Computed values

* TiNbO4 in Cmmm: optB88-vdW (remark: doubtful: it includes the strain energy of another functional's geometry) formation energy -3.1 eV per atom
* W2Mo3 in Fmmm: PET-MAD-S 1.6 (machine-learned potential) formation energy 0.0 eV per atom
* Al3Ga3N4As2 in P3m1: GGA-PBEsol formation energy -0.5 eV per atom
* NaCuFeO2 in Pnma: PBE+U formation energy -1.3 eV per atom
* Zr2CS MAX phase in P63/mmc: GGA-PBEsol formation energy -1.5 eV per atom
* YScCl6 in R3: PBE+D3(BJ) formation energy -2.4 eV per atom
* Pb6Zn2S3Se5 in Pm: GGA-PBEsol formation energy -0.5 eV per atom
* Zn3Pb5O8 in Imm2: SevenNet-0 (machine-learned potential) (remark: doubtful: it relaxed to a cell whose proportions differ from the given one's by over 8%) formation energy -1.1 eV per atom